{"compound": "non-crystalline silicon oxycarbide containing 9 atom % C but no H (simulation cell Si42C10O64)", "system": "one CO2 molecule, site of lowest insertion energy in one supercell, nearest atom of the unperturbed glass 2.86 Å from its center, tightest contact C–O 2.86 Å", "method": "PBE0-D3(BJ) on r²SCAN+rVV10 geometries", "remark": "not checked against measurements; the glass is a bond-switching model; for the intact gas, which may also react with the glass", "E(host + dissolved gas) − E(host) − E(free gas) [eV]": -0.46}
{"compound": "TiSi2", "space_group": "Fddd", "system": "Cl trapped at a vacancy of Ti, Cl next to 4 Ti and 6 Si, one Si atom moved from its own site to a site of Ti, including the vacancy's formation, Cl taken from HCl with release of H2, removed Ti referred to the pure element", "method": "PBEsol on rescaled r²SCAN geometries", "remark": "not checked against measurements", "solution energy E_sol excluding zero-point energy [eV]": 5.57, "solution energy including r2SCAN zero-point energy [eV]": 5.57}
{"compound": "interstitial Cu impurity in hydrogenated silicon carbonitride dielectric (amorphous SiCN:H, [H] = 39 at.%)", "system": "q = 0, ensemble mean over amorphous models, lowest-energy site in each", "method": "HSE06 on r²SCAN geometries", "remark": "not checked against measurements; the glass is a bond-switching model", "E_sol vs. isolated Cu atom [eV]": -1.12}
{"compound": "an extra Tl atom in organosilicate glass (SiCOH) with two methyl groups to three Si", "system": "charge +1, Fermi level at mid-gap, mean over cells' lowest sites", "method": "HSE06 on r²SCAN geometries", "remark": "not checked against measurements; the glass is a bond-switching model", "E_sol vs. isolated Tl atom [eV]": -1.77}
{"compound": "TiAl (titanium monoaluminide)", "space_group": "#123", "system": "interstitial fluorine atom, energetically preferred site, F with 1 Al and 4 Ti neighbors, referenced to F2 gas", "method": "r²SCAN+rVV10 on rescaled r²SCAN geometries", "remark": "not checked against measurements; run without spin, though r2SCAN would give the crystal moments", "solution energy E_sol excluding zero-point energy [eV]": -2.15, "solution energy including r2SCAN zero-point energy [eV]": -2.12}
{"compound": "TiAl3 (titanium trialuminide)", "space_group": "#139", "system": "silver on the aluminum site, lowest-energy inequivalent site", "method": "optB86b-vdW on r²SCAN geometries", "remark": "not checked against measurements", "E_sol(Ag), μ_Ag = E_bulk(Ag), μ_Al = E_bulk(Al) [eV]": 0.97}
{"compound": "TaN", "space_group": "P-6m2", "system": "Ni on N's site", "method": "DFT (r2SCAN)", "remark": "not checked against measurements; may not be converged with the cell's size", "solution energy of Ni relative to bulk Ni and N2 [eV]": 8.13}
{"compound": "Zn_i in amorphous Si3N4", "system": "defect charge +2, EF at mid-gap, mean over cells (lowest-energy site in each)", "method": "DFT (r2SCAN)", "remark": "not checked against measurements; a learned potential made the glass; the guest binds to a flaw of the glass in some cells", "incorporation energy with respect to bulk Zn [eV]": 1.52, "E_sol vs. isolated Zn atom [eV]": 0.04}